Simulation summary

monoclinic ordered ZrSe1.5S1.5 (space group No. 6), for T = 300 K by r2SCAN+rVV10 -> third-order anharmonic force in classically sampled thermal configurations as a percent of the harmonic force 17, four-phonon share of heat-carrying phonon scattering in per cent 7, percentage of lattice thermal conductivity from wave-like tunnelling 1
MnCr2O8 (space group P-3), at 300 K by r2SCAN+U+rVV10 -> third-order anharmonic force in classically sampled thermal configurations as a percent of the harmonic force 15, four-phonon share of heat-carrying phonon scattering in per cent 13, percentage of lattice thermal conductivity from wave-like tunnelling 5
orthorhombic Al2TiBr8 (space group No. 58), for T = 300 K by r2SCAN+U+rVV10 -> third-order anharmonic force in classically sampled thermal configurations as a percent of the harmonic force 21, four-phonon share of heat-carrying phonon scattering in per cent 17, percentage of lattice thermal conductivity from wave-like tunnelling 15
Sr3Rh2O6 (space group R-3c), at 600 K by r²SCAN -> third-order anharmonic force in classically sampled thermal configurations as a percent of the harmonic force 22, four-phonon share of heat-carrying phonon scattering in per cent 9, percentage of lattice thermal conductivity from wave-like tunnelling 23